Computed values

With r²SCAN, we obtain for the (100) surface of NaSrSnSe (F-43m) an ionisation energy of 3.5 eV.

With r²SCAN, we obtain for Ni5Ga2SiB2 (P4/mbm) a shear modulus of 45.6 GPa and a Young's modulus (Y) of 127 GPa.

Calculations on a (001) slab of CuAu-ordered copper aluminum sulfide with r²SCAN+rVV10 (remark: may be polar) yield a surface energy of 1.7 J m⁻².

Calculations on Mg8MoSn7Sb16 (P-4) with HSE06 yield a calculated VBM–CBM gap of 0.9 eV.

Calculations on a (001) slab of Cu3Al (Pmmn) with r²SCAN yield a surface energy of 1.4 J m⁻².

Calculations on the (102) surface of HfTiSi4 (Amm2) (another cut) with r²SCAN yield a surface energy of 1.6 J m⁻².

With r²SCAN, we obtain for FeSi16C15 (P3m1) a volume of 11 Å³/atom.

With r²SCAN, we obtain for Na2SrIn2O5 (C2/m) a theoretical density of 5.51 g/cm^3 and an E_coh of 4.35 eV atom⁻¹.

With HSE06 with spin-orbit coupling, we obtain for LiLu3Cu2S6 (P31m) a calculated VBM–CBM gap of 2.7 eV.

Calculations on PbMg15Te16 (P-4m2) with r²SCAN yield a theoretical density of 3.92 g/cm^3, an energy relative to competing phases of 26 meV atom⁻¹ and an E_coh of 3.03 eV atom⁻¹.

Calculations on Ta3WNi2 (Fmm2) with r²SCAN, from the Fermi surface yield a mean plasma frequency of 3.38 eV.

With the study of doping limits (r²SCAN+rVV10, against HSE06's band edges), we obtain for MgAl2Te4 (Pc) a p-type pinning level E_pin − E_VBM of 0.66 eV, an n-type pinning energy below the CBM of 0.75 eV and a lower of the n-type and p-type doping limits of 0.66 eV.

With PBEsol, we obtain for the (10-12) surface of W2Co3Ge (P63/mmc) (no spin) a workfunction of 4.5 eV.

Calculations on Re5Al8 (I4/mmm) with r²SCAN yield an E_f of -0.3 eV atom⁻¹.

With r²SCAN, we obtain for a (001) slab of Ba4Sn2RuO10 (I4/mmm) (remark: on (001), O next to Ba, H to Ba and O) an activation barrier Ea for H2O(ads) dissociation calculated with the r2SCAN functional of 0.09 eV and a DFT-r2SCAN transition-state energy for bond cleavage in H2O of -0.72 eV.

Calculations on La2N3H3 (C2/m) with r²SCAN yield a net spin moment of 0.0 μB/atom.

Calculations on Sr2MgP2 (Cmc2_1) with LAK yield a volume of 27 Å³/atom.

Calculations on a (110) slab of Ti2Pd2Pt (Cmcm) with r²SCAN yield a workfunction of 3.9 eV.

With r²SCAN, we obtain for Lu2Ir3Al9 (Cmcm) an average energy of a set of vacancies of 2.37 eV.

With r²SCAN, we obtain for the (20-1) surface of LiMo3O2N2 (P21/m) (remark: perhaps lowered by a distortion) a surface energy of 2.2 J m⁻².

With r²SCAN, we obtain for NaCa3Sn8P8 (R-3m) a theoretical density of 4.60 g/cm^3, an E_coh of 3.56 eV atom⁻¹ and a total density of states (TDOS) at EF of 0.086 per eV per atom.

With r²SCAN, we obtain for AgPd7O12 (P2/m) a highest magnetic moment on any atom of 0.25 Bohr magnetons, a μ0M of 0.00 T, a magnitude of the spin polarization at the Fermi level of 0.00 % and a ferromagnetic stabilization energy relative to the lowest competing magnetic order of -9 meV per magnetic atom.

Calculations on Co16Al15B (Fm-3m) with r²SCAN yield a highest magnetic moment on any atom of 0.70 Bohr magnetons, a μ0M of 0.00 T, a magnitude of the spin polarization at the Fermi level of 0.00 % and a ferromagnetic stabilization energy relative to the lowest competing magnetic order of -7 meV per magnetic atom.

With r²SCAN, we obtain for Li2MgZnAs2 (I-42d) a shear modulus of 43 GPa and a Young's modulus (Y) of 102 GPa.

With r²SCAN, we obtain for a (0001) slab of NiPt2 (R-3m) a surface energy of 1.1 J m⁻².

Calculations on Ag31N16S8O16I (P1) with r²SCANh yield a calculated VBM–CBM gap of 1.8 eV.

With r²SCAN+rVV10, we obtain for a (10-14) slab of TlYSe2 (R-3m) a semilocal ionisation potential IP = E_vac − EV of 4.13 eV and a depth of the conduction band minimum below the vacuum level in semilocal DFT of 2.83 eV.

With r²SCAN, we obtain for Tc3Co (P6_3/mmc) an incompressibility of 298 GPa.

With r²SCAN, we obtain for CuAl (Pm-3m) a calculated VBM–CBM gap of 0.0 eV. Experimentally, CuAl (body-centered orthorhombic) has a band gap of 0 eV (metallic, no gap).

Calculations on La3Ga2CrO9 (P2_12_12_1) with r²SCAN yield a net spin moment of 0.0 μB/atom.

With r²SCAN, we obtain for a neutral O vacancy in CuAl3O6 (Pna21) (O-rich) a ΔEf of 1.0 eV.

With r²SCAN, we obtain for the (131) surface of Sc8ThGe2S8 (C2) a surface energy of 0.8 J m⁻².